DFT results

cubic RbMgCl₃ in No. 221, antimony-on-magnesium substitution, 1 in 7 by r²SCAN -> total magnetization of the cell 1 Bohr magnetons, maximum local spin moment 0.456 Bohr magnetons
ScIn3Ga4N8 in Pm, Zn substituting for In (site 2 of 3), 1 in 6 by r2SCAN+SOC -> calculated widest gap in the density of states around E_F 1.118 eV, calculated HOMO-LUMO energy gap ΔE_HL 0.000 eV
cubic MgRh₂Si in No. 225 by r2SCAN+D3(BJ) -> formation energy per atom -0.84 eV/atom
orthorhombic Sc₃ZnN in No. 63, (110)-oriented surface, 12.5 Å film by GGA-PBEsol -> electron work function 2.96 eV